Simulation summary

Task: estimate the HSE06 on r2SCAN geometries result for an In atom (neighbours O at 2.07, 2.10, 2.13, 2.20, 2.28 and 2.62 Å; nearest metal Zn at 3.02 Å; 5.27 Å from the defect) at an O vacancy (charge +1; the missing O was bonded to 1 In, 1 Ga and 1 Zn; nearest metals Zn at 1.9 Å, Ga at 2.0 Å, In at 2.6 Å, Ga at 2.6 Å and In at 2.9 Å) in amorphous InGaZnO4 (remark: not checked against measurements; a learned potential made the glass; it may ionize in a larger cell; this method's Ga and In couplings were 30 to 70% too small in two measured radicals; the isotropic part lacks core polarization; this form is never the stable one in HSE06).
Answer: isotropic ¹¹⁵In hyperfine coupling 132 MHz, principal ¹¹⁵In hyperfine value (smallest in size) 129 MHz, principal ¹¹⁵In hyperfine value (middle in size) 129 MHz and principal ¹¹⁵In hyperfine value (largest in size) 138 MHz

Q: What does r2SCAN+rVV10 give for the band of the Hf-O stretch of OH bonded to Hf (mixed with the Hf-O stretch of O bonded to two Hf; skeletal bend at Hf bonded to five O; one mode per cell) at the reacting site after the step Hf-O-H* + HfCl4 → Hf-O-HfCl3* + HCl (earlier: HfCl4 binds at O-H and loses Cl as HCl, then H2O replaces the grafted group's Cl with OH, releasing HCl (three times)) on (101) surface of α-cristobalite SiO2 with 4.9 Q³ silanols/nm² (lateral cell size 1.6 nm²) (remark: such values missed their lab check in r2SCAN+rVV10; the product may have lower forms)?
A: The harmonic wavenumber is 643 cm-1 and the harmonic wavenumber with D in place of H is 626 cm-1.

Task: estimate the DFT-PBEsol result for the band of the bend of OH bonded to two Hf (the 2nd highest in wavenumber of 3 such; one mode per cell) at the reacting site before the step O-H* + SiMe3(NMe2) → O-SiMe3* + HNMe2 on hydroxylated (001) face of monoclinic-phase HfO2 with bridge-bonded OH at an areal density of 7.6 nm⁻² (lateral cell size 1.1 nm²) (remark: not checked against measurements).
Answer: infrared intensity (per cell, field normal to the surface) 0.1 km/mol

Task: estimate the B2GP-PLYP-D3(BJ)//ωB97X-D3(BJ) result for gaseous IrO2I2⁻ (singlet, anion of: diiododioxoiridium).
Answer: electronic energy of the triplet relative to the singlet 1.33 eV

Task: estimate the LAK on r2SCAN geometries result for an O atom (bonded to 2 Ga and 1 Zn at 1.88 to 1.91 Å) in amorphous indium gallium zinc oxide with an atomic ratio of In:Ga:Zn = 1:4:1 (sample 2, generated by quenching, no defect introduced) (remark: such values missed their lab check; a learned potential made the glass).
Answer: quadrupole coupling C_Q of ¹⁷O 5.93 MHz

Task: estimate the LAK on r2SCAN geometries result for an O atom (bonded to 3 In and 1 Zn; 3.21 Å from the defect) at interstitial H (charge -1; as H on metal; nearest metals In at 1.8 Å, In at 1.9 Å, Zn at 3.1 Å, In at 3.3 Å and Ga at 3.3 Å) in amorphous indium gallium zinc oxide with an atomic ratio of In:Ga:Zn = 4:1:1 (remark: such values missed their lab check; a learned potential made the glass; usually not the lowest form at this charge; the sign means little, as η is near 1).
Answer: quadrupole coupling C_Q of ¹⁷O -1.87 MHz

Q: What does transition-state theory on optB88-vdW//r2SCAN+rVV10 give for the reaction C4H9S* → C4H8 + SH* at a full inhibitor layer of butanethiol (bound by BuSH → C4H9S* + ½ H2; 6.1 per nm²) on bare Cu(111) (1.48 nm² cell) (remark: r2SCAN+rVV10 missed its lab check on layers' densities and losses; a higher saddle may lie on the way; its electronic state is in doubt; with estimated vibrations)?
A: The log10 of the net rate per site in s⁻¹, ignoring competing reactions (150 °C) is -10.8, the log10 of the net rate per site in s⁻¹, ignoring competing reactions (250 °C) is -6.3, the log10 of the net rate per site in s⁻¹, ignoring competing reactions (350 °C) is -3.2 and the log10 of the net rate per site in s⁻¹, ignoring competing reactions (450 °C) is -0.9.

Q: What does B2GP-PLYP-D3(BJ)//ωB97X-D3(BJ) give for gaseous MnCp2 (name: bis(cyclopentadienyl)manganese) (remark: not checked against measurements; a ground state's spin is unsure)?
A: The vertical electron affinity is 0.87 eV.

Q: What does r2SCAN-D4//ωB97X-D3(BJ) give for the gas-phase dissociative electron attachment e⁻ + GaBr2I → GaBr2 + I⁻ (remark: not checked against measurements)?
A: The thermochemical threshold energy at 0 K is -0.20 eV.

Q: What does LC-ωPBE give for threefold-coordinated Si atom bonded to two Si and one O, close to the interface of Hf0.5Zr0.5O2/SiO2 on Si(001) (0.5 Å into the Si from interface 4, the lower (001) face of Si against SiO2, total charge 0, reaction: Si• + H2 → Si-H + H) (remark: one path at one site in one model; the released atom ends up bonded, not free; the same calculation in HSE06 missed its lab check)?
A: The forward barrier is 0.94 eV, the reverse barrier is 1.46 eV and the reaction energy (final less initial state) is -0.52 eV.

Task: estimate the r2SCAN + one-dimensional multiphonon theory with HSE06 coupling result for a N-on-Al antisite (NAl) in 2H-aluminium nitride (total magnetic moment 1 μB for q = +1 and 0 μB for q = 0) (remark: the carrier changes its orbital on the way; one vibration describes it poorly; from an extrapolated curve; such values missed their lab check badly, and real capture can be far faster).
Answer: direct multiphonon capture cross-section at 300 K (hole capture at charge 0) 2.6e-14 cm²

Q: What does scalar-relativistic r2SCAN give for the P–Au pair (neutral atoms, isolated) (lowest state found, positive when the dipole vector (− to +) points toward Au)?
A: The dipole moment (0.25 Å apart) is -4.02 D, the dipole moment (0.3 Å apart) is -5.48 D, the dipole moment (0.35 Å apart) is -3.27 D, the dipole moment (0.4 Å apart) is -2.29 D, the dipole moment (0.45 Å apart) is -1.58 D and the dipole moment (0.5 Å apart) is -0.78 D.